First-principles data

A Pt interstitial defect (Pt_i) in ceria (CeO2) was studied in r2SCAN with HSE06 band edges (remark: a lower state may be missing; a further charge may be stable), where its highest stable charge equals 6 e and its lowest stable charge equals 2 e.

An In atom (bonded to 6 O; 3.46 Å from the defect) at an O vacancy (charge +2; the missing O was bonded to 4 In; nearest metals In at 2.1 Å, In at 2.1 Å, In at 2.6 Å, In at 3.0 Å and In at 3.5 Å) in amorphous form of In2O3 was studied in HSE06 on r2SCAN geometries (remark: such values missed their lab check, which had only other elements; a learned potential made the glass), where its quadrupole coupling C_Q of ¹¹⁵In equals 345 MHz.

Mg incorporated on the Al sublattice (MgAl) in rhombohedral perovskite LaAlO3 (total magnetic moment 3 μB for q = +2 and 2 μB for q = +1) was studied in HISS, where its mass-weighted displacement ΔQ between the charge states (+2/+1) equals 2.91 amu^½ Å and its largest displacement of an atom between the charge states (+2/+1) equals 0.21 Å.

Si–Ge bond cleavage in SiH2(GeH3)-GeH3 (a cluster model of SiGe) by OH⁻ in aqueous solution (1 further explicit water, etchant at 1 mol/L, associative path) was studied in LC-ωPBE-D3(BJ)/SMD//B3LYP-D4 (remark: this method missed its lab check; the change with temperature is unreliable; with so few waters the barrier may be far off; ωB97M-V's barriers for Ge and SiGe are far above those from measured etch rates), where its log10 of the Eyring rate per bond in s⁻¹ (80 °C, 1 mol/L of etchant) equals 5.1.

[Hf(C3H6NO3)(OH)3(H2O)]⁰(aq) (distorted octahedral, singlet, ligand bound by 1 alcohol O and 1 carboxyl O, protonated at amine N; ligand, in any protonation state: L-serinate) was studied in ωB97M-V/SMD//B3LYP-D4 with no outer waters, where its HOMO energy equals -9.813 eV, its LUMO energy (may be a diffuse state) equals 0.688 eV, its continuum solvation energy equals -287.0 kJ/mol and its dipole moment equals 21.70 D.

Al(CH3)3* → Al(CH3)2* + CH3* on Al3Ti(110) with Al termination and a N(CH3)2 precoverage of 3.6 per nm² (in-plane cell area 1.4 nm²) was studied in rev-vdW-DF2 (remark: this method missed its lab check on clean surfaces' barriers; the layer rearranges into a higher form than its reference, and a lower one may exist; an adsorbed state may be short-lived; the barrier may be far too high, as the top wasn't joined to the reactant; no saddle, as the path falls straight to the products; further bonds break past the saddle), where its energy of the proposed path's top above the separately adsorbed products equals 1.14 eV.

Ge on Al's site in α-Al2O3 in R-3c (net spin 1 μB at charge -2 and 0 μB at charge -3) was studied in HISS (remark: one charge is never the lowest (negative U); one vibration describes it poorly; such values missed their lab check), where its Huang Rhys factor (charge -2, from the geometry of charge -3) equals 38, its effective phonon energy (charge -2, along the -2/-3 configuration coordinate) equals 39 meV, its Huang Rhys factor (charge -3, from the geometry of charge -2) equals 40, its effective phonon energy (charge -3, along the -2/-3 configuration coordinate) equals 41 meV and its emission width at 0 K (hole capture at charge -3) equals 0.61 eV.

Within HSE06, a V_O–H pair near the Al2O3/GaN(0001) heterointerface (Al2O3/GaN interface #1 (Ga-polar, (0001)), 2.7 Å on the amorphous Al2O3 side) (remark: one site in one model) is found to have a net spin moment (charge state 0) of 1 μB, a length of the H atom's shortest bond, to Al (charge state 0) of 1.692 Å, an intrinsic atomic orbital (IAO) charge of the H atom (charge state 0) of -0.24 e and a largest Hirshfeld spin of one atom, on Al (charge state 0) of 0.42 μB.